- NO on Co/Si-terminated CoSi2(110): rev-vdW-DF2 shortest bond from adsorbate N to surface Co 1.66 Å, N-O bond length within the adsorbate 1.16 Å
- MeNH2 adsorbed on bare Co(0001), associative (non-dissociative) adsorption at 1.19 nm⁻²: r²SCAN+rVV10 shortest bond from adsorbate N to surface Co 2.09 Å, largest change in C-N bond length on adsorption 0.015 Å, largest change in C-H bond length on adsorption -0.008 Å, largest change in N-H bond length on adsorption 0.005 Å